Calculations on monoclinic SnSiO$_4$ (P2$_1$, No. 4) (shear strain of +3.6% between the [100] and [010] directions) with PBEsol yield a ΔE vs. the undeformed cell of 1.142 meV/atom and a shear component of the stress tensor of 0.682 GPa.

With PBEsol, we obtain for orthorhombic ScPb$_2$BiO$_6$ (Amm2, No. 38) a lowest optical phonon frequency at Γ (imaginary shown as negative) of -59.76 cm-1.

With HSE06, we obtain for orthorhombic W$_2$MoSi$_6$ (C222, No. 21) a calculated minimum vertical band gap of 1.033 eV.

Calculations on tetragonal YSc$_2$InN$_4$ (I4/mmm, No. 139) with mBJ yield a calculated minimum vertical band gap of 1.627 eV.

Calculations on tetragonal TbV$_4$Fe$_8$ (I4/mmm, No. 139) with PBE (remark: 4f levels left out) yield a calculated lowest unoccupied minus highest occupied band energy on the Brillouin-zone sampling grid (can exceed the band gap, 0 if smaller than 0.1 eV) of 0.00 eV.

Calculations on Ta2O5 (Pmmn) (-0.75% uniaxial strain along [010]) with PBE yield a hole effective mass m$_h$* harmonically averaged over directions of 2.304 m_0, a ΔE vs. the undeformed cell of 0.628 meV/atom and a σ (uniaxial, tension positive) of -1.759 GPa.

Calculations on monoclinic InGaO$_3$ (Cm, No. 8) (+2% strain along the [010] axis, no transverse cell relaxation) with PBE yield an electron band mass of 0.17 m_0.

Calculations on rhombohedral Sb$_2$STe$_2$ (R3m, No. 160) with LDA (remark: without LO-TO splitting) yield an ω$_{max}$(Γ) of 208 cm-1.

Calculations on monoclinic InGa$_3$N$_4$ (Cm, No. 8) (biaxially strained by -0.5% in the (100) plane) with PBE yield a hole effective mass m$_h$* harmonically averaged over directions of 0.302 m_0, a ΔE vs. the undeformed cell of 0.728 meV/atom and a mean in-plane normal stress in the tension-positive convention of -1.703 GPa.

With PBEsol+SOC, we obtain for a 2D sheet of SnSiS$_2$Se$_2$ (+2.4% in-plane biaxial strain) (remark: doubtful) a VBM depth below vacuum of 5.9 eV.

With rev-vdW-DF2, we obtain for monoclinic Bi$_2$SbGaTe$_6$ (Cm, No. 8) (biaxially strained by +1.5% in the (100) plane) a ΔE vs. the undeformed cell of 2.371 meV/atom and a mean in-plane normal stress in the tension-positive convention of 0.781 GPa.

With HSE06@PBE, we obtain for trigonal Li$_2$TaOF$_5$ (P3$_1$, No. 144) a calculated minimum vertical band gap of 6.915 eV.

Calculations on fluorite-type NiSi$_2$ (biaxially strained by +1.5% in the (001) plane) with PBE yield a density of states N(E) averaged over approximately E$_F$ ± 0.2 eV of 0.305 states/eV per atom, a mean Fermi speed of 6.861 10⁵ m/s, a ΔE vs. the undeformed cell of 2.547 meV/atom and a mean in-plane normal stress in the tension-positive convention of 1.787 GPa.

With PBE, we obtain for tetragonal TiW$_2$ (I4/mmm, No. 139) a θ$_D$^el of 268.9 K.

Calculations on orthorhombic SiMoN$_2$F$_4$ (Amm2, No. 38) (at the lattice parameters of GeMoN$_2$F$_4$) with AM05 (remark: doubtful) yield a hole effective mass m$_h$* harmonically averaged over directions of 1.959 m_0.

With AM05+SOC, we obtain for cubic Si (Pm$\bar{3}$m, No. 221) a density of states N(E) averaged over approximately E$_F$ ± 0.2 eV of 0.417 states/eV per atom and a mean Fermi speed of 13.25 10⁵ m/s.